Within rev-vdW-DF2, HfNbPtS6 in P3m1 (-1% uniaxial strain along [11-20]) is found to have an average DOS within approximately ±0.2 eV of the Fermi level of 0.287 states/eV per atom, an energy relative to the unstrained structure of 0.944 meV per atom and an axial stress under uniaxial loading (tensile positive) of -1.431 GPa.

Within vdW-DF-C09, Ag3CuSe2 in No. 155 is found to have a volume of 21 Å³ per atom.

Within TASK, RuO4 in No. 15 is found to have a median photon energy of the optical transitions of 4.815 eV.

Within SevenNet-l3i5 (machine-learned potential), Sc6Ru3Pd2 in Immm is found to have a lowest optical phonon frequency at Γ (imaginary shown as negative) of 66.02 cm⁻¹.

Within DFT (PBEsol), PdAuSn2 in No. 164 (at 2 GPa) is found to have an elastic modulus C13 of 95.52 GPa, an elastic modulus C33 of 178.1 GPa, an elastic modulus C44 of 53.81 GPa, a Hill-averaged Poisson ratio of 0.385, a longitudinal wave velocity of the polycrystalline aggregate of 3.789 km s⁻¹ and a shear sound speed (polycrystalline) of 1.637 km s⁻¹.

Ti3Si in No. 225 was studied in LDA (VWN), where its computed band gap Eg equals 0.0 eV.

InAl3SbAs3 in No. 156 (on the lattice of GaAl3SbAs3) was studied in PET-OMat-S (machine-learned potential), where its elastic modulus C44 equals 23.74 GPa, its Hill-averaged Poisson ratio equals 0.320, its longitudinal wave velocity of the polycrystalline aggregate equals 4.954 km s⁻¹, its shear sound speed (polycrystalline) equals 2.550 km s⁻¹ and its Debye temperature derived from elastic moduli equals 289.8 K.

Within optB86b-vdW, Nb2Ag in No. 129 is found to have an average DOS within approximately ±0.2 eV of the Fermi level of 0.864 states/eV per atom.